Computed values

* AuMgY2 (No. 225): r2SCAN (remark: without LO-TO splitting) ω_max(Γ) 239 cm⁻¹
* I6RbTa (No. 166): HSE06 calculated band-gap energy 1.86 eV
* indium (No. 166): HSE06 density of electronic states g(E) within roughly 0.2 eV on either side of the Fermi level 0.428 states/eV per atom, average vF 12.55 10⁵ m/s
* MnNi5 (No. 189), -1.5% (0001) biaxial strain: HSE06 density of electronic states g(E) within roughly 0.2 eV on either side of the Fermi level 0.369 states/eV per atom, electron spin polarization in an energy window around EF -38.35 %, maximum local spin moment 4.006 Bohr magnetons
* Pd5TeV (No. 123), uniaxial strain ∥ [001]: -0.75%: PBEsol calculated band-gap energy 0.00 eV
* Li2SiTe3 (Imm2): PBEsol volume per atom 28.6 A^3/atom
* Pd3V2 (No. 139), uniaxial strain ∥ [110]: -1.5%: r2SCAN unit-cell edge length a 2.694 Å, lattice parameter c 19.43 Å, volumetric mass density 9.922 g/cm3, mean nearest-neighbour distance 2.648 Å, shortest Pd nearest-neighbour distance 2.636 Å, largest Pd–ligand distance in the first coordination shell 2.885 Å
* AlFe2Ti (No. 123), -2.25% (100) biaxial strain: PBEsol (remark: without LO-TO splitting) ω_max(Γ) 400 cm⁻¹